La2Co3AgSi4 (C222) by mBEEF (remark: doubtful: it includes the strain energy of another functional's geometry) -> excess enthalpy over a mechanical mixture of I4/mmm LaAg2Si2 and I4/mmm LaCo2Si2 30.57 meV/atom